First-principles data

Q: What does DFT-r2SCAN give for orthorhombic ZrFe6Ga6 intermetallic [Immm, orthorhombic]?
A: The density is 7.75 g/cm³, the energy above competing phases is -27 meV/atom, the cohesive energy is 4.17 eV/atom and the states at Fermi level is 0.37 per eV per atom.

Task: estimate the DFT-r2SCAN result for rhombohedral KHf2(PO4)3 [R-3c, rhombohedral].
Answer: density 4.30 g/cm³, energy above competing phases -47 meV/atom and cohesive energy 6.21 eV/atom
In the lab, KHf2(PO4)3 (R-3c) shows a density of 4.39 g/cm³ (single crystal, X-ray density, X-ray diffraction).

Task: estimate the DFT-r2SCAN result for orthorhombic Nb3GaC (niobium gallium carbide) [Cmcm, orthorhombic].
Answer: density 8.05 g/cm³, energy above competing phases -26 meV/atom, cohesive energy 6.53 eV/atom and states at Fermi level 0.46 per eV per atom

Q: What does DFT-r2SCAN give for orthorhombic FeB2 (iron boride) [Pnma, orthorhombic]?
A: The density is 6.06 g/cm³, the energy above competing phases is 40 meV/atom and the cohesive energy is 5.82 eV/atom.